Calculations on a single Zn adatom on monolayer MoS2 with transition-state theory on r²SCAN+rVV10 (remark: this method missed its lab check on barriers; only a scale, as the barrier is under 3 kT) yield a single-path hopping rate in the most favourable direction at 25 °C of 3.5e+11 s⁻¹, a single-path hopping rate in the most favourable direction at 100 °C of 4e+11 s⁻¹, a single-path hopping rate in the most favourable direction at 250 °C of 4.8e+11 s⁻¹ and a single-path hopping rate in the most favourable direction at 400 °C of 5.2e+11 s⁻¹.
With transition-state theory on RPBE, we obtain for an isolated Mo adatom on Ru(0001) covered with 0.25 ML of S (remark: not checked against measurements; the added element's arrangement is assumed; the prefactor is assumed, and may be tenfold off) a single-path hopping rate in the most favourable direction at 25 °C of 0.073 s⁻¹, a single-path hopping rate in the most favourable direction at 100 °C of 58 s⁻¹, a single-path hopping rate in the most favourable direction at 250 °C of 130000 s⁻¹ and a single-path hopping rate in the most favourable direction at 400 °C of 9.5e+06 s⁻¹.